Calculated properties

* moissanite-6H (SiC), applied [1-100]–[11-20] shear of +0.75%: B3PW91 calculated band-gap energy 3.35 eV [experiment: unstrained SiC (6H, P63mc): band gap = 3.03 eV (300 K)]
* Pb4SnS3Te2 (No. 160): r2SCAN+rVV10 calculated band-gap energy 0.56 eV
* Cr5Al2CN2 (No. 166), ferromagnetic order: HSE calculated band-gap energy 0.00 eV
* Pb5Sn2Se2Te5 (R3m): HSE calculated band-gap energy 0.74 eV